Simulation summary

A surface Co atom (bonded to H and 7 Si; 0.6 Å below the adsorbate-free surface's top heavy atom) beside reacted H2Se (split into HSe (on Co and Si) and H (on Co)) on uncovered (111) face of CoSi₂ with a terminal silicon–cobalt–silicon trilayer (coverage 0.91 × 10¹⁴ cm⁻²) was studied in RPBE ΔSCF on r2SCAN+rVV10 geometries (remark: its lab check passed, but had no case like this; its calibration, in a metal, may not carry over; other products may be lower), where its E_B(Co 2p3/2) (E_F = 0, calibrated to one experimental line) equals 778.61 eV. Within r2SCAN ΔSCF on r2SCAN+rVV10 geometries, a surface Co atom (bonded to H and 9 Co, and to Si of the adsorbate; 0.1 Å above the adsorbate-free surface's top heavy atom; one of 3 alike) beside reacted SiH4 (split into SiH3 (on Co) and H (on Co)) on bare Co(0001) surface (coverage 1.19 × 10¹⁴ cm⁻²) (remark: its lab check passed, but had no case like this; its calibration, in a metal, may not carry over; other products may be lower; about the mean of a spin-split line) is found to have an E_B(Co 2p3/2) (E_F = 0, calibrated to one experimental line) of 778.46 eV.